DFT results

Task: estimate the vdW-DF-cx result for C1 Sn1 Ti2 [No. 194] (on the lattice of Ti2CGe).
Answer: average DOS within approximately ±0.2 eV of the Fermi level 0.400 states/eV per atom

Q: What does PBEsol give for ordered CdPbSe₁.₅Te₀.₅ [No. 156]?
A: The heat of formation is -0.37 eV atom⁻¹.

Q: What does PBEsol give for the Mn-Fe-Co-Pt compound MnFeCoPt [No. 119] (remark: not the ground state)?
A: The heat of formation is -0.05 eV atom⁻¹.

Q: What does SevenNet-l3i5 (machine-learned potential) give for Ga4SiC4 [P63mc] (on the lattice of Al4SiC4)?
A: The G_VRH is 85.26 GPa, the E_Hill is 222.5 GPa, the stiffness matrix element C11 is 327.9 GPa, the stiffness matrix element C12 is 151.8 GPa, the stiffness matrix element C13 is 111.7 GPa and the stiffness matrix element C33 is 311.1 GPa.

Q: What does rVV10 give for C22Cl14 [C2/m]?
A: The heat of formation is -0.04 eV atom⁻¹.

Q: What does LDA give for Sr₃Hg₂P₄ (strontium mercury phosphide) [No. 12] (remark: doubtful: it includes the strain energy of another functional's geometry)?
A: The heat of formation is -0.80 eV atom⁻¹.

Q: What does r²SCAN give for B2 lead monoselenide (at 6 GPa)?
A: The average DOS within approximately ±0.2 eV of the Fermi level is 0.336 states/eV per atom and the ⟨v_F⟩ is 5.757 10⁵ m/s.

Task: estimate the LDA result for TaCrAl6 [P4/mmm].
Answer: net spin moment 0.13 μB/atom

Q: What does LDA give for Cl1 F3 K2 Pd1 [No. 38]?
A: The effective mass of electrons is 1.32 m_e.

Q: What does PBEsol give for LaMnGe [Pmmn] (spins parallel)?
A: The net spin moment is 0.61 μB/atom.

Task: estimate the rev-vdW-DF2 result for In4GaN4Sb [R3m] (on the lattice of In4AlN4Sb).
Answer: average DOS within approximately ±0.2 eV of the Fermi level 0.142 states/eV per atom

Task: estimate the PBEsol result for AuCu3-type ScGa₃.
Answer: average DOS within approximately ±0.4 eV of the Fermi level 0.382 states/eV per atom and highest phonon frequency at q = 0 for the cell used in the calculation 263.3 cm-1